{"compound": "fragmentation pathway [BFBr]⁺ → BF + [Br]⁺ (gas phase)", "method": "ωB97M-V//ωB97X-D3(BJ)", "remark": "not checked against measurements", "dissociation energy D_0 [eV]": 6.03}